L21 MnPd2In (at a pressure of 2.5 GPa) was studied in LDA (remark: without LO-TO splitting), where its highest Γ-point phonon frequency equals 202 cm^-1. rhombohedral Mg3Zn2S3Se2 (No. 160) (using the Cd3Zn2S3Se2 cell parameters) was studied in PBEsol (remark: without LO-TO splitting), where its highest Γ-point phonon frequency equals 360 cm^-1. Within HSE06, tetragonal ZrAgAl2 (No. 123) (remark: without LO-TO splitting) is found to have a highest Γ-point phonon frequency of 310 cm^-1. AgIn2AsS2 (I-4m2) was studied in PBEsol+D3 (remark: without LO-TO splitting), where its highest Γ-point phonon frequency equals 303 cm^-1. rhombohedral Sc2CaSnO6 (No. 146) was studied in PBEsol (remark: without LO-TO splitting), where its highest Γ-point phonon frequency equals 646 cm^-1. HfMnAu4 (C2/m) was studied in r2SCAN (remark: without LO-TO splitting), where its highest Γ-point phonon frequency equals 184 cm^-1. Within PBEsol, Al3P2Sb (I-4m2) (-1% uniaxial strain along [001]) (remark: without LO-TO splitting) is found to have a highest Γ-point phonon frequency of 410 cm^-1. Within PBEsol, half-Heusler LiMgBi (remark: without LO-TO splitting) is found to have a highest Γ-point phonon frequency of 262 cm^-1.